Computed values

Experiment gives unstrained CdS (P63mc) a refractive index of 2.6 (at 500 nm, 298 K). Experiment gives unstrained CdS (wurtzite, P63mc) an electronic permittivity of 5.2 (averaged). When greenockite (cadmium(II) sulfide) ([0001] axis strained by +2%, remaining dimensions unchanged) is calculated with PBEsol (remark: doubtful), the ⟨ε<sub>∞</sub>⟩ is 6.313 and the polarization-averaged long-wavelength refractive index is 2.513.
We ran PBEsol on CsRbSnBrCl<sub>3</sub>I<sub>2</sub> (C2, No. 5) (remark: doubtful) and found that its ⟨ε<sub>∞</sub>⟩ is 3.682 and its polarization-averaged long-wavelength refractive index is 1.919.
When the rubidium lithium magnesium selenide RbLiMgSe<sub>2</sub> (I-4m2, No. 119) is calculated with r2SCAN+D3(BJ)-ATM, the ⟨ε<sub>∞</sub>⟩ is 3.893, the polarization-averaged long-wavelength refractive index is 1.973 and the double refraction (n<sub>e</sub> − n<sub>o</sub>) is -0.074.
We ran LDA on Na2PdH6 (Fm-3m) (+1% uniaxial strain along [001]) and found that its ⟨ε<sub>∞</sub>⟩ is 3.639, its polarization-averaged long-wavelength refractive index is 1.907 and its double refraction (n<sub>e</sub> − n<sub>o</sub>) is -0.001.
When Rb<sub>2</sub>HfBrI<sub>5</sub> (I4mm, No. 107) (cell parameters taken from Cs<sub>2</sub>HfBrI<sub>5</sub>) is calculated with PBEsol, the ⟨ε<sub>∞</sub>⟩ is 4.153, the polarization-averaged long-wavelength refractive index is 2.038 and the double refraction (n<sub>e</sub> − n<sub>o</sub>) is -0.055.
When NaBi2TaO6 (R3) (+3% biaxial strain in the (10-10) plane, other dimensions held) is calculated with r2SCAN+D3(BJ)-ATM, the ⟨ε<sub>∞</sub>⟩ is 4.817 and the polarization-averaged long-wavelength refractive index is 2.195.
When HgPb2I2Cl2 (Cm) is calculated with PBEsol, the ⟨ε<sub>∞</sub>⟩ is 5.859 and the polarization-averaged long-wavelength refractive index is 2.421.
We ran PBEsol on BaSrScNbO<sub>6</sub> (Cm, No. 8) and found that its ⟨ε<sub>∞</sub>⟩ is 5.115 and its polarization-averaged long-wavelength refractive index is 2.262.
When the magnesium beryllium cadmium telluride MgBe<sub>4</sub>CdTe<sub>6</sub> (P3, No. 143) is calculated with r2SCAN, the ⟨ε<sub>∞</sub>⟩ is 6.628, the polarization-averaged long-wavelength refractive index is 2.574 and the double refraction (n<sub>e</sub> − n<sub>o</sub>) is 0.034.
When HgSb<sub>2</sub>Se<sub>2</sub>Cl<sub>2</sub> (C2/m, No. 12) (+0.8% isotropic strain within the (001) plane) is calculated with PBEsol (remark: doubtful), the ⟨ε<sub>∞</sub>⟩ is 11.31 and the polarization-averaged long-wavelength refractive index is 3.363.
When Sr<sub>3</sub>CaCl<sub>4</sub>Br<sub>4</sub> (Cm, No. 8) is calculated with r2SCAN, the ⟨ε<sub>∞</sub>⟩ is 2.859 and the polarization-averaged long-wavelength refractive index is 1.691.
When Sn<sub>2</sub>SeS<sub>3</sub> (C2, No. 5) is calculated with PBEsol, the ⟨ε<sub>∞</sub>⟩ is 6.448 and the polarization-averaged long-wavelength refractive index is 2.539.
We ran PBEsol on Sr<sub>2</sub>AsCl (R-3m, No. 166) (+3% equibiaxial strain in (0001), other strain components zero) (remark: doubtful) and found that its ⟨ε<sub>∞</sub>⟩ is 5.735 and its polarization-averaged long-wavelength refractive index is 2.395.
When YCuSe2 (C2/m) is calculated with PBEsol (remark: doubtful), the ⟨ε<sub>∞</sub>⟩ is 10.15 and the polarization-averaged long-wavelength refractive index is 3.186.
We ran PBEsol on Mg<sub>3</sub>Cd<sub>3</sub>Se<sub>2</sub>Te<sub>4</sub> (P3m1, No. 156) (+0.5% isotropic strain within the (0001) plane) (remark: doubtful) and found that its ⟨ε<sub>∞</sub>⟩ is 6.789 and its polarization-averaged long-wavelength refractive index is 2.606.
We ran r2SCAN on stannite copper magnesium tin sulfide (remark: doubtful) and found that its ⟨ε<sub>∞</sub>⟩ is 7.729, its mean phonon thermal conductivity κ<sub>ph</sub> at a temperature of 300 K is 6.099 W m-1 K-1, its κ<sub>ph</sub>(300 K) perpendicular to the c axis is 6.040 W m-1 K-1, its c-axis component of the lattice thermal conductivity tensor at 300 K is 6.217 W m-1 K-1, its mean κ<sub>lat</sub> of the monoisotopic crystal at T = 300 K is 6.151 W m-1 K-1 and its polarization-averaged long-wavelength refractive index is 2.780.